Computed values

Task: estimate the r2SCAN+SOC result for a neutral Se vacancy (site 2 of 2) in Y4AsSe3 in Cmmm (32-atom cell).
Answer: density of states within about 0.4 eV of the Fermi level 0.435 states/eV per atom

Q: What does SevenNet-0+D3(BJ) (machine-learned potential) give for the point defect As_{N} (site 2 of 8) in Ge₃In₂N₈Zn₃ in Pm, #6 (1 out of 16)?
A: The substitution energy is 2.1 eV.

Task: estimate the DFT-HSE06 result for RbSc₅Se₄Te₄ in Cm, #8.
Answer: calculated band gap 1.3 eV

Q: What does DFT-PBEsol give for Al₂CuGaHf₃Rh₂ in Amm2, #38?
A: The bulk modulus is 160 GPa.

Q: What does evGW@r2SCAN give for the neutral point defect Sᵢ in ordered Cd₀.₅Zn₀.₅S in P4̄m2, #115 (cell size N_atoms = 32)?
A: The calculated widest gap near the Fermi level is 2.506 eV and the calculated gap between filled and empty levels is 2.506 eV.

Task: estimate the r2SCAN+rVV10 result for NbPt₁₂Zn₃ in P4/mmm, #123.
Answer: density of states within about 0.4 eV of the Fermi level 0.623 states/eV per atom

Task: estimate the DFT-HSE06 result for the (010) surface plane of AgBiNi₃Sn₂ in Cm, #8 (6.3 Å slab).
Answer: calculated band gap 0.0 eV

Q: What does DFT-PBEsol give for the (101) surface plane of rutile tungsten dioxide (9.4 Å slab) (remark: doubtful: the cells may differ in a second way, such as a distortion that only some of them made, so their differences needn't come from the stated change)?
A: The surface energy is 1.3 J/m².

Q: What does DFT-r2SCAN give for the point defect Ni_{Ga} in chromium gallium carbide MAX phase (1 out of 8)?
A: The density of states within about 0.4 eV of the Fermi level is 0.835 states/eV per atom.

Task: estimate the PBEsol+DMFT result for H₅MnRb₃ in I4/mcm, #140 (remark: not the ground state).
Answer: largest lasting moment of a d shell in the paramagnet 4.718 μB and largest instantaneous moment of a d shell 4.749 μB

Task: estimate the GAM result for Ni substituting for Ga (site 2 of 2) in CdGa4O7 in C2/c (1 in 8) (remark: doubtful: it includes the strain energy of another functional's geometry).
Answer: substitution energy 4.1 eV

Task: estimate the MACE-MPA-0+D3(BJ) (machine-learned potential) result for C₂F₆O₆S₂Zn in R3̄, #148.
Answer: volume 14 Å³ per atom

Task: estimate the DFT-HSE06 result for the (100) surface of Mg8Bi in I4/mmm (4.9 Å film) (remark: doubtful: it includes the strain energy of another functional's geometry).
Answer: surface energy 0.8 J/m²

Q: What does r2SCAN+D3(BJ) give for TiSn3S2Se6 in Cm?
A: The energy of formation is -0.7 eV per atom.

Task: estimate the DFT-r2SCAN result for the (110) surface plane of CHf₂N in P4/nmm, #129 (9.1 Å slab) (remark: doubtful).
Answer: work function 2.7 eV

Q: What does DFT-r2SCAN give for the (110) surface plane of Sc₃Y₄ in I4/mmm, #139 (12.1 Å slab)?
A: The density of states within about 0.2 eV of the Fermi level is 1.984 states/eV per atom.

Task: estimate the DFT-HSE06 result for the (11-20) surface of SrMg2H6 in P-31m (10.2 Å film) (remark: doubtful: the cells may differ in a second way, such as a distortion that only some of them made, so their differences needn't come from the stated change).
Answer: electron affinity 2.0 eV

Task: estimate the optB88-vdW result for the point defect Na_{Rb} in AuC₂Rb in P4/mmm, #123 (1 out of 8).
Answer: calculated widest gap near the Fermi level 1.906 eV and calculated gap between filled and empty levels 1.906 eV

Task: estimate the DFT-r2SCAN result for the point defect Cu_{Fe} in FeIr₇ in I4/mmm, #139 (1 out of 4).
Answer: density of states within about 0.4 eV of the Fermi level 0.828 states/eV per atom, spin polarisation near the Fermi level -1.65 %, net spin moment of the cell 4.592 μB and largest spin moment on one atom 3.339 μB

Q: What does SevenNet-0 (machine-learned potential) give for the (100) surface plane of Hf₂ScZn₉ in C2/m, #12 (4.2 Å slab)?
A: The surface energy is 1.2 J/m².

Q: What does DFT-HSE06 give for the neutral point defect V_{Mn} in CaMg₂MnSe₄ in Fmmm, #69 (cell size N_atoms = 32)?
A: The calculated widest gap near the Fermi level is 1.312 eV, the calculated gap between filled and empty levels is 0.197 eV, the net spin moment of the cell is 3 μB and the largest spin moment on one atom is 4.521 μB.

Task: estimate the SOGGA result for the (11-20) surface of Fe5Ge in P-3m1 (4.0 Å film).
Answer: density of states within about 0.2 eV of the Fermi level 1.130 states/eV per atom, spin polarisation near the Fermi level -47.46 % and largest spin moment on one atom 2.522 μB

Task: estimate the DFT-HSE06 result for As substituting for Te (site 2 of 3) in Pb2SeTe in Pm (1 in 6) (remark: doubtful: it includes the strain energy of another functional's geometry).
Answer: substitution energy 1.4 eV

Q: What does DFT-PBEsol give for KHBr2 in I4/mcm?
A: The energy of formation is -1.2 eV per atom.

Q: What does DFT-PBEsol give for iron platinum (FePt) in C2/m, #12?
A: The lattice constant a is 8.879 Å, the lattice constant b is 2.708 Å, the lattice constant c is 4.608 Å, the density is 15.40 g/cm³, the mean distance to the nearest neighbour is 2.599 Å and the β of the conventional cell is 102.4 °.
In experiments on FePt (tetraferroplatinum, tetragonal, P4/mmm), the density is 15.16 g/cm³.

Task: estimate the DFT-r2SCAN result for the (110) surface plane of Ni₂Ti₃W in P4/mmm, #123 (8.7 Å slab).
Answer: work function 4.4 eV

Task: estimate the EAM (force field) result for CuFePd₂ in I4/mmm, #139.
Answer: bulk modulus 163 GPa

Task: estimate the DFT-r2SCAN result for the (101) surface plane of Mn₄RhTa₅ in P4/mmm, #123 (11.8 Å slab).
Answer: work function 4.0 eV

Task: estimate the DFT-HSE06 result for the (010) surface plane of CuO₃V in Cm, #8 (11.0 Å slab) (remark: doubtful: it includes the strain energy of another functional's geometry).
Answer: surface energy 0.9 J/m²

Q: What does TPSS give for AuGa in Pnma, #62?
A: The density of states within about 0.4 eV of the Fermi level is 0.257 states/eV per atom.

Task: estimate the DFT-PBEsol result for the (101̄0) surface plane of Au₂In₃PtY₃ in P6̄2m, #189 (19.9 Å slab) (remark: doubtful).
Answer: density of states within about 0.2 eV of the Fermi level 0.644 states/eV per atom

Task: estimate the GAM result for a sheet of In₈S₂SeTe₅ (remark: doubtful).
Answer: ionization potential 5.6 eV